Relaxed structures from a DFT study of F on O's site next to La on Hf's site in HfZrO4 (Pc); polar orthorhombic phase, Hf and Zr in alternate (001) planes, on the O site with 1 Hf and 2 Zr at a mean 2.11 Å

They can include metastable forms, forms that only their symmetry keeps from distorting, and reference structures, such as a clean host or a free molecule. Many lattices were held, and may come from another functional. Learned potentials proposed many of the starting structures, and made any amorphous part.

A supercell with the defect (1 F, 23 Hf, 1 La, 95 O and 24 Zr atoms, charge +1, net moment 1 μB), relaxed in HSE06:
144
Lattice="-5.2731 -10.1022 5.0861 -5.25 5.0511 -10.1482 5.2808 -5.0511 -10.1641" pbc="T T T"
Zr -0.132 -1.203 -17.734
O -1.365 -4.847 -16.499
O -1.38 0.202 -16.449
O -0.703 -2.19 -15.935
Hf -2.407 -6.199 -15.246
Hf 0.197 -3.885 -15.241
Hf -2.43 -1.169 -15.209
O -3.875 -5.284 -13.961
O -1.205 -4.859 -13.964
O -3.814 -0.18 -13.962
O -1.184 0.185 -13.946
O -1.961 -7.252 -13.442
O -4.552 -2.892 -13.414
O 0.709 -2.874 -13.437
O -1.927 -2.175 -13.405
F -4.511 -7.869 -13.118
Zr -0.165 -6.24 -12.698
Zr -2.781 -3.868 -12.679
Zr 2.453 -3.889 -12.737
Zr -0.153 -1.186 -12.688
Zr -2.774 1.188 -12.666
Zr -2.666 -8.966 -12.604
Zr -5.507 -6.069 -12.612
O 3.746 -4.979 -11.496
O -4.024 -10.279 -11.378
O -1.375 -9.947 -11.387
O -4.054 -5.212 -11.387
O 1.174 -5.223 -11.427
O -1.43 -4.88 -11.41
O -4.027 -0.186 -11.409
O -1.396 0.182 -11.402
O -0.735 -7.266 -10.903
O -5.986 -7.223 -10.871
O -3.333 -2.854 -10.864
O 1.99 -2.876 -10.879
O -5.968 -2.199 -10.884
O -0.691 -2.198 -10.875
O -3.321 -7.93 -10.805
O -3.321 2.171 -10.835
Hf 0.208 -8.908 -10.174
Hf 0.183 -3.883 -10.152
Hf -2.458 -11.306 -10.123
Hf -5.087 -8.917 -10.139
Hf 2.794 -6.264 -10.139
Hf -2.453 -6.225 -10.136
Hf -5.063 -3.841 -10.104
Hf -2.438 -1.174 -10.144
Hf -5.066 1.181 -10.14
O -3.837 -10.285 -8.865
O -1.205 -9.885 -8.899
O -3.819 -5.228 -8.875
O 1.408 -5.243 -8.896
O -6.45 -4.875 -8.875
O -1.184 -4.869 -8.89
O -3.821 -0.188 -8.886
O -6.45 0.171 -8.889
O -1.2 0.185 -8.888
O 3.97 -4.972 -8.796
O 0.715 -7.923 -8.374
O 3.352 -7.282 -8.356
O 0.772 -2.833 -8.392
O -7.159 -2.19 -8.379
O -1.904 -2.188 -8.354
O -1.909 -12.284 -8.344
O -4.56 -7.92 -8.326
O -7.188 -7.228 -8.333
O -1.926 -7.217 -8.335
O -4.536 -2.87 -8.331
O -4.549 2.182 -8.337
Zr -0.095 -11.226 -7.748
Zr -2.827 -8.886 -7.63
Zr 2.494 -8.922 -7.616
Zr -5.418 -6.214 -7.588
Zr -0.147 -6.245 -7.612
Zr -8.022 -3.873 -7.604
Zr -2.765 -3.871 -7.597
Zr 2.477 -3.897 -7.614
Zr -5.402 -1.178 -7.604
Zr -0.158 -1.181 -7.603
Zr -2.779 1.183 -7.616
O 1.241 -10.236 -6.382
O -9.208 -5.331 -6.381
O -4.057 -10.281 -6.312
O -1.4 -9.915 -6.295
O -4.023 -5.241 -6.328
O 1.235 -5.235 -6.341
O -1.391 -4.882 -6.335
O -6.637 -4.836 -6.308
O -4.024 -0.179 -6.339
O -1.402 0.184 -6.338
O -8.524 -2.758 -5.886
O -0.752 -11.826 -5.835
O -3.349 -7.925 -5.793
O 1.917 -7.9 -5.781
O -0.726 -7.28 -5.806
O -5.993 -7.23 -5.787
O -3.337 -2.868 -5.793
O 1.915 -2.849 -5.818
O -5.935 -2.155 -5.767
O -0.716 -2.206 -5.813
O -3.356 2.189 -5.785
La 0.053 -13.875 -5.114
Hf -5.118 -8.906 -5.069
Hf 0.205 -8.926 -5.066
Hf -7.731 -6.204 -5.051
Hf -2.448 -6.227 -5.074
Hf -5.073 -3.865 -5.064
Hf 0.188 -3.875 -5.074
Hf -2.446 -1.184 -5.078
Hf -2.591 -11.247 -5.013
O -3.878 -10.256 -3.77
O -1.28 -9.857 -3.782
O -3.821 -5.227 -3.819
O -6.436 -4.875 -3.782
O -1.187 -4.877 -3.827
O -3.855 -0.201 -3.826
O -1.21 0.174 -3.825
O -9.049 -5.187 -3.722
O -1.808 -12.349 -3.359
O -4.569 -7.909 -3.277
O -1.942 -7.196 -3.254
O -4.573 -2.876 -3.254
O 0.713 -2.873 -3.28
O -1.922 -2.204 -3.303
O -7.19 -7.226 -3.241
Zr -2.782 -3.876 -2.55
Zr -2.825 -8.862 -2.513
Zr -5.409 -6.243 -2.517
Zr -0.148 -6.226 -2.54
Zr -0.157 -1.2 -2.533
O -4.053 -10.278 -1.25
O -4.037 -5.229 -1.266
O -1.399 -4.861 -1.271
O -1.437 -9.901 -1.236
O -3.373 -7.891 -0.706
O -5.987 -7.24 -0.68
O -3.364 -2.861 -0.735
O -0.717 -2.196 -0.708
Hf -2.481 -11.289 0.037
Hf -5.103 -8.94 0.016
Hf -2.425 -6.223 -0.011
O -3.83 -5.23 1.233
O -3.849 -10.263 1.25
O -4.594 -7.937 1.855
